DFT results

When a Zn atom (bonded to 5 O at 1.95 to 2.29 Å) in a-InGaZnO4 (cooling rate 270 K/ps) (defect-free, quenched sample 3) is calculated with r2SCAN with semicore states (remark: such values missed their lab check; a learned potential made the glass; the sign means little, as η is near 1), the zinc-67 quadrupolar coupling C_Q is 22.4 MHz.